Simulation summary

Calculations on cubic KTlZn₂F₆ (Fm3̄m, #225) with PBEsol yield a formation energy of -2.32 eV per atom.